DFT results

Task: estimate the HSE result for Nb2VZn (P4/mmm).
Answer: density of states within about 0.2 eV of the Fermi level 0.622 states/eV per atom and mean Fermi velocity 4.471 10⁵ m/s

Q: What does r²SCAN give for rhombohedral MgCd3Ge2O8 (R-3m) (remark: without LO-TO splitting)?
A: The highest zone-center phonon frequency is 748 cm-1.

Task: estimate the r²SCAN result for monoclinic Cd2Hg2SeS2Te (Pm) (uniaxial strain ε = -1% along [010]) (remark: without LO-TO splitting).
Answer: highest zone-center phonon frequency 260 cm-1

Task: estimate the rVV10 result for ScBiSb2Se2Te4 (Pm).
Answer: shear modulus (Hill average) 18.84 GPa, Young's modulus (Hill average) 47.35 GPa, highest zone-centre vibration of the computed cell 209.9 cm⁻¹, energy of mixing from ScSb3Se2Te4 and ScBi3Se2Te4 in the Pm structure -0.747 meV/atom and Poisson's ratio (Hill average) 0.257

Q: What does GGA-PBEsol give for trigonal CsTlTe (P3m1)?
A: The elastic constant C33 is 16.23 GPa, the elastic constant C44 is 11.27 GPa, the Poisson's ratio (Hill average) is 0.337, the longitudinal speed of sound in a polycrystal is 1.932 km/s, the transverse speed of sound in a polycrystal is 0.958 km/s and the elastic Debye temperature is 90.87 K.

Task: estimate the GGA-PBEsol result for tetragonal ordered HgS0.25Se0.75 (P-4m2).
Answer: formation energy -0.2 eV/atom

Task: estimate the r²SCAN result for trigonal NbTiN (P31m).
Answer: density of states within about 0.2 eV of the Fermi level 0.402 states/eV per atom

Q: What does r²SCAN give for monoclinic PbCdSn2Se4 (P2/m) (uniaxial strain ε = -1.5% along [100])?
A: The volume is 27 Å³/atom.